With LAK on r²SCAN geometries, we obtain for the metal with the most spin at an O vacancy (charge +1) in glassy InGaZnO₄ (remark: not checked against measurements; a learned potential made the glass; the isotropic part lacks core polarization; such forms are almost never the stable ones; some sites may ionize in a larger cell; some sites ionize in HSE06) an isotropic ⁶⁹Ga hyperfine coupling (mean over 25 sites where that is Ga) of 1783 MHz, an isotropic ⁶⁹Ga hyperfine coupling (lowest of 25 sites where that is Ga) of 808 MHz, an isotropic ⁶⁹Ga hyperfine coupling (highest of 25 sites where that is Ga) of 4725 MHz and a scatter (1σ) of the isotropic ⁶⁹Ga hyperfine coupling (over 25 sites where that is Ga) of 796 MHz.

Calculations on a Ga atom (neighbours O at 1.83, 1.89 and 1.95 Å; nearest metal Ga at 2.91 Å; 1.92 Å from the defect) with the most spin in its sphere at an O vacancy holding one H (charge 0; as H on metal; the missing O was bonded to 2 Ga; nearest metals Ga at 1.6 Å, Ga at 1.9 Å, Ga at 2.6 Å, In at 3.2 Å and Ga at 3.5 Å) in amorphous indium-gallium oxide (1:2 In:Ga) with HSE06 on r²SCAN geometries (remark: not checked against measurements; a learned potential made the glass; it may ionize in a larger cell; this method's Ga and In couplings were 30 to 70% too small in two measured radicals; the isotropic part lacks core polarization; this form is never the stable one in HSE06) yield a ⁶⁹Ga isotropic HFC constant of 3829 MHz, a gallium-69 principal hyperfine value of least magnitude of 3744 MHz, a ⁶⁹Ga hyperfine coupling A_yy (intermediate-magnitude principal value) of 3745 MHz and a largest-magnitude principal value of the ⁶⁹Ga hyperfine tensor of 3998 MHz.

Calculations on a Ga atom (neighbours O at 1.86, 1.88, 1.91, 1.99 and 2.06 Å; nearest metal Ga at 2.95 Å; 4.65 Å from the defect) at an O vacancy (charge +1; the missing O was bonded to 3 Ga; nearest metals Ga at 1.7 Å, Ga at 2.0 Å, Ga at 2.3 Å, Ga at 3.3 Å and Ga at 3.3 Å) in amorphous Ga2O3 with HSE06 on r²SCAN geometries (remark: not checked against measurements; a learned potential made the glass; this method's Ga and In couplings were 30 to 70% too small in two measured radicals; the isotropic part lacks core polarization; this form is never the stable one in HSE06) yield a ⁶⁹Ga isotropic HFC constant of 55.3 MHz, a gallium-69 principal hyperfine value of least magnitude of 53.0 MHz, a ⁶⁹Ga hyperfine coupling A_yy (intermediate-magnitude principal value) of 53.2 MHz and a largest-magnitude principal value of the ⁶⁹Ga hyperfine tensor of 59.6 MHz.

Calculations on a Ga atom (neighbours O at 1.86, 1.86 and 1.88 Å; nearest metal Zn at 3.05 Å; 1.71 Å from the defect) with the most spin in its sphere at an O vacancy (charge +1; the missing O was bonded to 1 In, 1 Ga and 1 Zn; nearest metals Ga at 1.7 Å, Zn at 2.0 Å, In at 2.5 Å, Ga at 3.1 Å and In at 3.4 Å) in amorphous In-Ga-Zn-O (In:Ga:Zn = 1:3:2) with HSE06 on r²SCAN geometries (remark: not checked against measurements; a learned potential made the glass; this method's Ga and In couplings were 30 to 70% too small in two measured radicals; the isotropic part lacks core polarization; this form is never the stable one in HSE06) yield a ⁶⁹Ga isotropic HFC constant of 1539 MHz, a gallium-69 principal hyperfine value of least magnitude of 1474 MHz, a ⁶⁹Ga hyperfine coupling A_yy (intermediate-magnitude principal value) of 1475 MHz and a largest-magnitude principal value of the ⁶⁹Ga hyperfine tensor of 1667 MHz.

With DFT (r2SCAN), we obtain for a Ga atom (neighbours O at 1.82, 1.87, 1.94 and 1.97 Å; nearest metal Ga at 2.84 Å; 1.64 Å from the defect) at an O vacancy holding one H (charge 0; as H on metal; the missing O was bonded to 3 Ga; nearest metals Ga at 1.6 Å, Ga at 1.7 Å, Ga at 1.9 Å, Zn at 3.2 Å and Ga at 3.3 Å) in amorphous Ga-Zn oxide (Ga:Zn = 5:1) (remark: not checked against measurements; a learned potential made the glass; this method's Ga and In couplings were 30 to 70% too small in two measured radicals; the isotropic part lacks core polarization; this form is never the stable one in HSE06) a ⁶⁹Ga isotropic HFC constant of 684 MHz, a gallium-69 principal hyperfine value of least magnitude of 654 MHz, a ⁶⁹Ga hyperfine coupling A_yy (intermediate-magnitude principal value) of 657 MHz and a largest-magnitude principal value of the ⁶⁹Ga hyperfine tensor of 742 MHz.

With DFT (r2SCAN), we obtain for a Ga atom (neighbours O at 1.84, 1.88, 1.99 and 2.22 Å; nearest metal Ga at 2.82 Å; 1.76 Å from the defect) at an O vacancy (charge +1; the missing O was bonded to 3 Ga; nearest metals Ga at 1.6 Å, Ga at 1.8 Å, Ga at 2.4 Å, Ga at 3.6 Å and Ga at 3.7 Å) in amorphous In-Ga-Zn-O (In:Ga:Zn = 1:4:1) (remark: not checked against measurements; a learned potential made the glass; this method's Ga and In couplings were 30 to 70% too small in two measured radicals; the isotropic part lacks core polarization; this form is never the stable one in HSE06) a ⁶⁹Ga isotropic HFC constant of 784 MHz, a gallium-69 principal hyperfine value of least magnitude of 735 MHz, a ⁶⁹Ga hyperfine coupling A_yy (intermediate-magnitude principal value) of 742 MHz and a largest-magnitude principal value of the ⁶⁹Ga hyperfine tensor of 876 MHz.

With LAK on r²SCAN geometries, we obtain for the metal with the most spin at interstitial H (charge 0; with a neutral H atom or a hole on O) in amorphous indium-gallium oxide (1:5 In:Ga) (remark: not checked against measurements; a learned potential made the glass; the isotropic part lacks core polarization; such forms are almost never the stable ones; most sites aren't minima in HSE06) an isotropic ⁶⁹Ga hyperfine coupling (mean over 5 sites where that is Ga) of -92.0 MHz, an isotropic ⁶⁹Ga hyperfine coupling (lowest of 5 sites where that is Ga) of -138 MHz, an isotropic ⁶⁹Ga hyperfine coupling (highest of 5 sites where that is Ga) of 16.0 MHz and a scatter (1σ) of the isotropic ⁶⁹Ga hyperfine coupling (over 5 sites where that is Ga) of 63.0 MHz.

With LAK on r²SCAN geometries, we obtain for a Ga atom (neighbours O at 1.88, 1.88, 1.92, 2.07 and 2.21 Å; nearest metal In at 3.17 Å; 2.52 Å from the defect) at interstitial H (charge 0; as H on metal; nearest metals Zn at 1.7 Å, Ga at 2.5 Å, Ga at 2.8 Å, Ga at 2.9 Å and In at 2.9 Å) in amorphous In-Ga-Zn-O (In:Ga:Zn = 1:2:1) (remark: a learned potential made the glass; the isotropic part lacks core polarization; this form is never the stable one in HSE06) a ⁶⁹Ga isotropic HFC constant of -27.4 MHz, a gallium-69 principal hyperfine value of least magnitude of -26.8 MHz, a ⁶⁹Ga hyperfine coupling A_yy (intermediate-magnitude principal value) of -27.3 MHz and a largest-magnitude principal value of the ⁶⁹Ga hyperfine tensor of -28.1 MHz.

Calculations on a Ga atom (neighbours O at 1.86, 1.87, 1.87 and 1.89 Å; H at 1.95 Å; nearest metal Ga at 2.72 Å; 1.95 Å from the defect) at an O vacancy holding two H (charge +1; as two H on metals; the missing O was bonded to 2 Ga and 2 Zn; nearest metals Ga at 2.2 Å, Zn at 2.4 Å, Ga at 2.4 Å, Zn at 2.6 Å and Ga at 3.6 Å) in amorphous Ga-Zn oxide (Ga:Zn = 2:1) with LAK on r²SCAN geometries (remark: a learned potential made the glass; the isotropic part lacks core polarization; this form is never the stable one in HSE06) yield a ⁶⁹Ga isotropic HFC constant of -162 MHz, a gallium-69 principal hyperfine value of least magnitude of -149 MHz, a ⁶⁹Ga hyperfine coupling A_yy (intermediate-magnitude principal value) of -165 MHz and a largest-magnitude principal value of the ⁶⁹Ga hyperfine tensor of -171 MHz.

Calculations on a Ga atom (neighbours O at 1.82, 1.89, 1.89, 2.04 and 2.09 Å; nearest metal Zn at 2.84 Å; 2.35 Å from the defect) at interstitial H (charge 0; as H on metal; nearest metals Zn at 1.8 Å, Zn at 2.1 Å, Ga at 2.4 Å, Zn at 2.4 Å and Zn at 2.9 Å) in amorphous In-Ga-Zn-O (In:Ga:Zn = 1:1:4) with HSE06 on r²SCAN geometries (remark: a learned potential made the glass; this method's Ga and In couplings were 30 to 70% too small in two measured radicals; the isotropic part lacks core polarization; this form is never the stable one in HSE06) yield a ⁶⁹Ga isotropic HFC constant of -55.1 MHz, a gallium-69 principal hyperfine value of least magnitude of -53.9 MHz, a ⁶⁹Ga hyperfine coupling A_yy (intermediate-magnitude principal value) of -54.6 MHz and a largest-magnitude principal value of the ⁶⁹Ga hyperfine tensor of -56.8 MHz.

With LAK on r²SCAN geometries, we obtain for a Ga atom (neighbours O at 1.80, 1.90 and 1.98 Å; nearest metal In at 2.99 Å; 1.69 Å from the defect) with the most spin in its sphere at an O vacancy holding one H (charge 0; as H on metal; the missing O was bonded to 3 In and 1 Zn; nearest metals Ga at 1.7 Å, In at 1.8 Å, In at 2.3 Å, Zn at 2.9 Å and In at 3.6 Å) in amorphous In-Ga-Zn-O (In:Ga:Zn = 2:1:1) (remark: not checked against measurements; a learned potential made the glass; the isotropic part lacks core polarization; this form is never the stable one in HSE06) a ⁶⁹Ga isotropic HFC constant of 2490 MHz, a gallium-69 principal hyperfine value of least magnitude of 2415 MHz, a ⁶⁹Ga hyperfine coupling A_yy (intermediate-magnitude principal value) of 2419 MHz and a largest-magnitude principal value of the ⁶⁹Ga hyperfine tensor of 2635 MHz.

Calculations on a Ga atom (neighbours O at 1.80, 1.84, 1.84 and 1.85 Å; nearest metal Zn at 2.79 Å; 3.42 Å from the defect) at an O vacancy holding one H (charge 0; as H on metal; the missing O was bonded to 1 Ga and 3 Zn; nearest metals Zn at 1.7 Å, Zn at 2.0 Å, Ga at 2.2 Å, Zn at 2.7 Å and Ga at 3.3 Å) in amorphous Ga-Zn oxide (Ga:Zn = 1:1) with DFT (r2SCAN) (remark: not checked against measurements; a learned potential made the glass; this method's Ga and In couplings were 30 to 70% too small in two measured radicals; the isotropic part lacks core polarization; this form is never the stable one in HSE06) yield a ⁶⁹Ga isotropic HFC constant of -32.6 MHz, a gallium-69 principal hyperfine value of least magnitude of -31.8 MHz, a ⁶⁹Ga hyperfine coupling A_yy (intermediate-magnitude principal value) of -32.4 MHz and a largest-magnitude principal value of the ⁶⁹Ga hyperfine tensor of -33.6 MHz.

Calculations on a Ga atom (neighbours O at 1.80, 1.86 and 1.87 Å; nearest metal Zn at 3.00 Å; 2.33 Å from the defect) with the most spin in its sphere at an O vacancy holding one H (charge 0; as H on metal; the missing O was bonded to 2 In, 1 Ga and 1 Zn; nearest metals Zn at 2.0 Å, In at 2.3 Å, In at 2.3 Å, Ga at 2.3 Å and Ga at 3.3 Å) in amorphous In-Ga-Zn oxide (In:Ga:Zn = 4:1:1) with HSE06 on r²SCAN geometries (remark: not checked against measurements; a learned potential made the glass; it may ionize in a larger cell; this method's Ga and In couplings were 30 to 70% too small in two measured radicals; the isotropic part lacks core polarization; this form is never the stable one in HSE06) yield a ⁶⁹Ga isotropic HFC constant of 1002 MHz, a gallium-69 principal hyperfine value of least magnitude of 952 MHz, a ⁶⁹Ga hyperfine coupling A_yy (intermediate-magnitude principal value) of 956 MHz and a largest-magnitude principal value of the ⁶⁹Ga hyperfine tensor of 1096 MHz.

With DFT (r2SCAN), we obtain for a Ga atom (neighbours O at 1.83, 1.83 and 1.83 Å; nearest metal In at 3.06 Å; 2.01 Å from the defect) at an O vacancy (charge +1; the missing O was bonded to 1 In, 2 Ga and 1 Zn; nearest metals In at 2.0 Å, Ga at 2.0 Å, Zn at 2.5 Å, Ga at 2.5 Å and Ga at 3.5 Å) in amorphous In-Ga-Zn oxide (In:Ga:Zn = 3:2:1) (remark: not checked against measurements; a learned potential made the glass; this method's Ga and In couplings were 30 to 70% too small in two measured radicals; the isotropic part lacks core polarization; this form is never the stable one in HSE06) a ⁶⁹Ga isotropic HFC constant of 639 MHz, a gallium-69 principal hyperfine value of least magnitude of 588 MHz, a ⁶⁹Ga hyperfine coupling A_yy (intermediate-magnitude principal value) of 592 MHz and a largest-magnitude principal value of the ⁶⁹Ga hyperfine tensor of 738 MHz.

Calculations on a Ga atom (neighbours O at 1.81, 1.85 and 1.94 Å; nearest metal Ga at 2.97 Å; 1.79 Å from the defect) with the most spin in its sphere at an O vacancy holding two H (charge +1; as H2; the missing O was bonded to 1 In and 2 Ga; nearest metals Ga at 1.8 Å, In at 2.1 Å, Ga at 3.0 Å, Ga at 3.0 Å and Ga at 3.2 Å) in amorphous In-Ga oxide (In:Ga = 1:1) with HSE06 on r²SCAN geometries (remark: not checked against measurements; a learned potential made the glass; it may ionize in a larger cell; this method's Ga and In couplings were 30 to 70% too small in two measured radicals; the isotropic part lacks core polarization; this form is never the stable one in HSE06) yield a ⁶⁹Ga isotropic HFC constant of 1874 MHz, a gallium-69 principal hyperfine value of least magnitude of 1815 MHz, a ⁶⁹Ga hyperfine coupling A_yy (intermediate-magnitude principal value) of 1816 MHz and a largest-magnitude principal value of the ⁶⁹Ga hyperfine tensor of 1990 MHz.

With LAK on r²SCAN geometries, we obtain for a Ga atom (neighbours O at 1.81, 1.84 and 1.86 Å; nearest metal Zn at 2.88 Å; 1.84 Å from the defect) with the most spin in its sphere at an O vacancy (charge +1; the missing O was bonded to 1 Ga and 3 Zn; nearest metals Ga at 1.8 Å, Zn at 1.9 Å, Zn at 2.4 Å, Zn at 2.4 Å and Zn at 3.3 Å) in amorphous In-Ga-Zn-O (In:Ga:Zn = 2:1:3) (remark: not checked against measurements; a learned potential made the glass; it may ionize in a larger cell; the isotropic part lacks core polarization; this form is never the stable one in HSE06) a ⁶⁹Ga isotropic HFC constant of 934 MHz, a gallium-69 principal hyperfine value of least magnitude of 877 MHz, a ⁶⁹Ga hyperfine coupling A_yy (intermediate-magnitude principal value) of 881 MHz and a largest-magnitude principal value of the ⁶⁹Ga hyperfine tensor of 1044 MHz.

Calculations on a Ga atom (neighbours O at 1.80, 1.83 and 1.90 Å; H at 1.68 Å; nearest metal Zn at 3.16 Å; 1.68 Å from the defect) at an O vacancy holding one H (charge 0; as H on metal; the missing O was bonded to 2 In, 1 Ga and 1 Zn; nearest metals Ga at 2.0 Å, In at 2.1 Å, In at 2.2 Å, Zn at 2.4 Å and In at 3.4 Å) in amorphous In-Ga-Zn-O (In:Ga:Zn = 5:1:3) with DFT (r2SCAN) (remark: not checked against measurements; a learned potential made the glass; this method's Ga and In couplings were 30 to 70% too small in two measured radicals; the isotropic part lacks core polarization; this form is never the stable one in HSE06) yield a ⁶⁹Ga isotropic HFC constant of 98.0 MHz, a gallium-69 principal hyperfine value of least magnitude of 88.0 MHz, a ⁶⁹Ga hyperfine coupling A_yy (intermediate-magnitude principal value) of 89.0 MHz and a largest-magnitude principal value of the ⁶⁹Ga hyperfine tensor of 118 MHz.

Calculations on a Ga atom (neighbours O at 1.87, 1.88, 1.96 and 2.12 Å; nearest metal Ga at 2.86 Å; 1.92 Å from the defect) with the most spin in its sphere at an O vacancy (charge +1; the missing O was bonded to 1 In and 2 Ga; nearest metals Ga at 1.9 Å, In at 2.6 Å, Ga at 2.8 Å, In at 3.2 Å and Ga at 3.5 Å) in amorphous In-Ga-Zn-O (In:Ga:Zn = 2:3:1) with HSE06 on r²SCAN geometries (remark: not checked against measurements; a learned potential made the glass; it may ionize in a larger cell; this method's Ga and In couplings were 30 to 70% too small in two measured radicals; the isotropic part lacks core polarization; this form is never the stable one in HSE06) yield a ⁶⁹Ga isotropic HFC constant of 2017 MHz, a gallium-69 principal hyperfine value of least magnitude of 1969 MHz, a ⁶⁹Ga hyperfine coupling A_yy (intermediate-magnitude principal value) of 1970 MHz and a largest-magnitude principal value of the ⁶⁹Ga hyperfine tensor of 2110 MHz.

Calculations on a Ga atom (neighbours O at 1.86, 1.88, 1.92, 1.95 and 2.07 Å; nearest metal Zn at 2.79 Å; 4.07 Å from the defect) at an O vacancy (charge +1; the missing O was bonded to 2 Ga and 1 Zn; nearest metals Ga at 1.6 Å, Ga at 1.8 Å, Zn at 2.5 Å, Ga at 3.4 Å and Zn at 3.5 Å) in amorphous In-Ga-Zn oxide (In:Ga:Zn = 1:3:6) with HSE06 on r²SCAN geometries (remark: not checked against measurements; a learned potential made the glass; this method's Ga and In couplings were 30 to 70% too small in two measured radicals; the isotropic part lacks core polarization; this form is never the stable one in HSE06) yield a ⁶⁹Ga isotropic HFC constant of -16.3 MHz, a gallium-69 principal hyperfine value of least magnitude of -15.9 MHz, a ⁶⁹Ga hyperfine coupling A_yy (intermediate-magnitude principal value) of -16.3 MHz and a largest-magnitude principal value of the ⁶⁹Ga hyperfine tensor of -16.7 MHz.